Simulation summary

DFT (LDA) gives CaTl2I4 (C2/m) a calculated direct band gap of 2.912 eV.

DFT (LDA) gives AgH2OCl (Pmma, orthorhombic) (under biaxial strain of -1% in the (001) plane) a conduction-band effective mass of 0.35 mₑ.

DFT-PBEsol predicts that titanium copper silver sulfide (Ti3Cu2AgS8) (R-3m, rhombohedral) has a D(E) averaged from about 0.4 eV below to about 0.4 eV above E_F of 0.410 states/eV per atom.

DFT-r2SCAN gives Fe4Co4PtNi (Amm2) (-3% uniaxial strain along [001]) a D(E) averaged from about 0.2 eV below to about 0.2 eV above E_F of 0.740 states/eV per atom, a spin polarization around the Fermi energy of -68.73 % and a maximum atom-resolved spin moment of 2.955 μB.

DFT-PBEsol gives Zn2Hg3S2Te3 (Imm2) (at 6 GPa) a cell volume per atom of 21.2 Å³ per atom.

DFT-PBEsol predicts that MnSn2 intermetallic (I4/mcm, tetragonal) (+1.6% axial strain in the [001] direction) has a cell parameter a of 6.484 Å, a cell length c of 5.404 Å, a mass per unit volume of 8.549 g/cm³, an average distance from each atom to its closest neighbor of 2.749 Å, a minimum first-shell coordination distance d_min of Sn of 2.773 Å and a longest Sn–X distance (X = first-shell neighbor) of 3.446 Å. Experimentally, unstrained MnSn2 (CuAl2 type, I4/mcm) has a = 6.66, c = 5.44 Å (X-ray diffraction).

DFT-PBEsol gives lead tin selenide (Pb4SnSe5) (R-3m, rhombohedral) a cell volume per atom of 28.0 Å³ per atom.

DFT-PBEsol predicts that GdVO4 (I41/amd) (-1.5% biaxial strain in the (100) plane) has a conduction-band effective mass of 1.01 mₑ.

r²SCAN+rVV10+SOC predicts that ordered LaPdAl0.5In0.5Ga2 (Pmm2, orthorhombic) has a D(E) averaged from about 0.2 eV below to about 0.2 eV above E_F of 0.432 states/eV per atom.

DFT-HSE06 predicts that gamma-Ge3N4 (under biaxial strain of -0.8% in the (110) plane) has a cell volume per atom of 9.7 Å³ per atom.

r²SCAN-L gives MoRh3Al2 intermetallic (P4/mmm, tetragonal) (-0.75% axial strain in the [001] direction) (remark: doubtful: the average over energy may be far from the value at the Fermi level itself, and can even change the other way) a D(E) averaged from about 0.2 eV below to about 0.2 eV above E_F of 0.375 states/eV per atom.

r²SCAN+D3(BJ) predicts that calcium cadmium oxide (Ca2CdO3) (Immm, orthorhombic) (remark: without LO-TO splitting) has a highest Γ-point phonon frequency of 427 cm-1.

rev-vdW-DF2 gives hafnium zirconium niobium sulfide (Hf2ZrNbS8) (P3m1, trigonal) (pressurized to 2 GPa) a D(E) averaged from about 0.4 eV below to about 0.4 eV above E_F of 0.241 states/eV per atom.

DFT-r2SCAN gives SrCu2GeSb2 (P-3m1, trigonal) (under biaxial strain of -2% in the (0001) plane) a (0001) out-of-plane strain of 3.521 %.

DFT-HSE06 gives Ag2InAsSe4 (I-4, tetragonal) (constrained to the Ag2InAsTe4 lattice) an average distance from each atom to its closest neighbor of 2.753 Å and an average of the 4 shortest interatomic distances from the Se site of 2.811 Å.

HSE06+D3(BJ) gives titanium phosphide (TiP4) (Cmmm, orthorhombic) a calculated E_gap of 0.00 eV.

SevenNet-l3i5 (machine-learned potential) gives CsTlRuCl6 (F-43m) (remark: without LO-TO splitting) a highest Γ-point phonon frequency of 312 cm-1.

DFT-r2SCAN gives MnCo4Ni intermetallic (P2/m, monoclinic) an E_f of -0.05 eV/atom.

WC predicts that Mg3LiCu2 intermetallic (P4/mmm, tetragonal) has a cell volume per atom of 16.6 Å³ per atom.

rVV10 predicts that C4O2Se4 (P2_1/c, monoclinic) (under biaxial strain of +1.5% in the (010) plane) has an elastic strain energy of 1.159 meV/atom and a mean in-plane normal stress in the tension-positive convention of 0.613 GPa.

PBEsol+DMFT gives cesium rubidium nickel iodide (CsRbNiI5) (Imm2, orthorhombic) a largest local d moment surviving at long times in the paramagnet of 1.187 μB and a max. instantaneous d moment of 1.494 μB.

rMS-RPBEl gives barium thallium phosphide (Ba2TlP2) (Cmc2_1, orthorhombic) (remark: doubtful) a D(E) averaged from about 0.2 eV below to about 0.2 eV above E_F of 0.290 states/eV per atom.

MN12-SX predicts that aluminum selenide (AlSe) (Pnnm, orthorhombic) has a calculated direct band gap of 2.728 eV and a median of the energy distribution of optical transitions of 5.962 eV.

SevenNet-0+D3(BJ) (machine-learned potential) predicts that C6H6AlIO2 (P-1) (at 0.5 GPa) has a cell volume per atom of 11.1 Å³ per atom.